formula  space group  case  method  theoretical band gap [eV]
orthorhombic chromium germanide CrGe$_{2}$  Pnma  (001) face, slab thickness = 4.1 Å  HSE06  0.00
rhombohedral palladium boride Pd$_{3}$B$_{2}$  R-3c  -  HSE06  0.00
intermetallic Ru$_{3}$Ir$_{2}$NiAl$_{2}$  -  (110) slab, around 8 Å in thickness, indices relative to the ordered structure's axes, outermost Al exchanged for Cu  HSE06  0.00
Ru4Co5Ir3  C2  -  HSE06  0.00